Simulation summary

We ran r²SCAN+rVV10 on the 180° domain wall on (100) in polar orthorhombic (Pca21) ZrO2 (with the tetragonal pattern kept and the polar layers in register, at -2% biaxial strain across the polar axis) (remark: not checked against measurements) and found that its domain wall energy per unit area is 251.7 mJ/m², its DW motion barrier for a uniform one-step displacement of the whole wall, O confined to its cation tetrahedron is 46.4 mJ/m², its intrinsic coercive field for rigid wall motion at 0 K, with O atoms staying within their cation tetrahedra is 3.9 MV/cm, its cross-wall polarization change (O staying in its cation tetrahedron) is 121.3 μC cm⁻² and its excess length normal to the domain wall is -1 pm. When the 180° domain wall on (100) in polar orthorhombic (Pca21) HfO2 (with the tetragonal pattern kept and the polar layers in register, at -2% biaxial strain across the polar axis) is calculated with r²SCAN (remark: not checked against measurements), the domain wall energy per unit area is 299.6 mJ/m², the DW motion barrier for a uniform one-step displacement of the whole wall, O confined to its cation tetrahedron is 89.8 mJ/m² and the cross-wall polarization change (O staying in its cation tetrahedron) is 117.5 μC cm⁻².